Compound; Space group; Method; Result
orthorhombic Cs2CoO3; No. 63; r²SCAN+rVV10; "density 4.75 g/cm³; energy above competing phases 25 meV/atom; cohesive energy 4.01 eV/atom"
monoclinic ordered Cs0.5Na0.5AsO3; No. 5; HSE; theoretical band gap 5.5 eV
orthorhombic SrCaY2O5; No. 63; GGA-PBE; theoretical least direct gap 3.59 eV
tetragonal KTiCuAs2; No. 119; r²SCAN+rVV10; energy of formation -0.7 eV/atom
orthorhombic ReIrGa2Al2; No. 22; r²SCAN; net moment 0.0 μB/atom
orthorhombic SiP2; No. 26; r²SCAN+rVV10; net moment 0.0 μB/atom
tetragonal Ba2Mn3CoAs4; No. 132; r²SCAN; net moment 0.0 μB/atom
cubic MnZn2; No. 227; GGA-PBE; theoretical band gap 0.0 eV